In-Ga-O in the amorphous phase (In:Ga at. ratio 1:1), H atom (of a hydroxyl; nearest O at 0.966 and 2.39 Å; its O has Ga at 1.90 Å (which has 5 O), In at 2.08 Å (5 O)) at interstitial H (charge +1; as a hydroxyl; nearest metals In at 2.5 Å, Ga at 2.5 Å, Ga at 2.7 Å, Ga at 3.1 Å and Ga at 3.1 Å)
functional: HSE06 on r2SCAN geometries
remark: such values missed their lab check, which had only other elements; a learned potential made the glass; includes a lasting rearrangement of the glass
quadrupole coupling C_Q of ²H: 0.299 MHz
field-gradient asymmetry η: 0.05

the reaction Rh(hfac)(CO)2* → Rh(CO)2* + hfac* on Rh(211) precovered with 11.2 B per nm², 1.78 nm² cell, hfac: hexafluoroacetylacetonate
functional: r2SCAN+rVV10//rev-vdW-DF2
remark: the same calculation in rev-vdW-DF2 missed its lab check on clean surfaces' barriers; the surface itself rearranges; DFT didn't follow the whole path; the slab's lower magnetic state isn't used; it binds differently on the clean surface; the clean surface's value is doubtful
energy of the transition state less that on the clean surface, both relative to the gas: 1.00 eV